Computed values

Formula, Space group, Case, Functional, Result
CsTi₄Mo₆In₄, P4/mmm, -, PBEsol, bulk modulus 61 GPa
TaPd₃Au₄, P4mm, -, r²SCAN, magnetic moment 0.0 μB per atom
TlNbO₄, P2/c, -, PBE0, calculated least direct gap 4.53 eV; density 7.88 g/cm³; energy above competing phases -20 meV/atom
Sr₂AuAs, I4₁/amd, treated as non-magnetic, r²SCAN, density 5.72 g/cm³; cohesive energy 3.52 eV/atom
LiMg2Pd, Fm-3m, (331) surface, r²SCAN, work function 3.5 eV
Cu₂Ga₃Al₃TeS₉, P1, -, HSE06, calculated least direct gap 2.73 eV; calculated band gap with spin-orbit coupling 2.72 eV
SnGe₂(011) surface, Imma, -, r²SCAN, surface energy 0.8 J/m²
RbGa2Al5O2N6, Cmc21, -, r2SCAN+rVV10, bulk modulus 138 GPa